Calculated properties

Calculations on Mg_Zn[0] (site 3 of 3) in MgZn5O6 [C2/m, #12] (36-atom cell, from the pure elements) with DFT-PBEsol yield a formation energy of -2.85 eV.
Calculations on V_Ag[0] in Pd5AuAg2 [Pbam, #55] (32-atom cell, from the pure elements) with SevenNet-l3i5 (machine-learned potential) yield a formation energy of 1.32 eV.
Calculations on V_Zr[0] (site 2 of 2) in Zr6GaAl [P-6m2, #187] (24-atom cell, from the pure elements) with r²SCAN+SOC yield a formation energy of 1.88 eV.
With DFT-PBEsol, we obtain for V_Ag[0] in LaAu2AgAl2 [P-3m1, #164] (24-atom cell, from the pure elements) (remark: doubtful: it relaxed to a cell whose proportions differ from the given one's by over 8%) a formation energy of 0.95 eV.
Calculations on V_Al[0] in BaAl2Se2Te2 [Cccm, #66] (28-atom cell, from the pure elements) with DFT (LDA) (remark: doubtful: it includes the strain energy of another functional's geometry) yield a formation energy of 3.74 eV.
With DFT-HSE06, we obtain for C_N[0] in Sc8CN3S3 [R-3m, #166] (60-atom cell, from the pure elements) (remark: doubtful: it includes the strain energy of another functional's geometry) a formation energy of 1.96 eV.
Calculations on a neutral Cd vacancy (next to 3 S and 1 Te) in Pb2Cd2S3Te [Pm] (32-atom cell, from the pure elements) with DFT (LDA) (remark: doubtful: it includes the strain energy of another functional's geometry) yield a formation energy of 2.49 eV.
Calculations on C_i[0] in zirconium monogermanide [Cmcm, #63] (24-atom cell, Zr-rich) with MACE-MPA-0 (machine-learned potential) yield a formation energy of 1.85 eV.